First-principles data

According to r2SCAN+rVV10, a shorted capacitor of polar (Pca21) Hf0.5Zr0.5O2 (001) between Ti-ended TiN(111) electrodes (8 cation planes thick, ordered alloy, rock-salt TiN strained to fit the film, abrupt single-domain model, polarization counted from cubic fluorite, with W in place of all the outermost cations and 1 O added for each outermost cation at its top interface, polarized toward the top interface, at the interface that the polarization points away from) (remark: not checked against measurements) has an areal density of Hf(film)–Ti(electrode) contacts of 13.9 per nm², a shortest Hf(film)–Ti(electrode) distance of 2.98 angstrom and a ⟨d⟩ of Hf(film)–Ti(electrode) contacts of 3.48 angstrom.